1. Y2CoAg in P4/mmm, Al substituting for Co, 1 in 8: PBEsol+DMFT largest long-lived d-shell local moment in the paramagnetic state 0.568 Bohr magnetons, max. instantaneous d moment 1.519 Bohr magnetons